Calculated properties

Within r2SCAN, V₅Pd (space group Cmmm) is found to have a lowest optical phonon at the zone centre (negative if imaginary) of 144.3 cm⁻¹.
beta1-Cu3Al (space group Fm-3m) (+2% uniaxial strain along [001], other dimensions held) was studied in HSE06, where its lowest optical phonon at the zone centre (negative if imaginary) equals 144.9 cm⁻¹.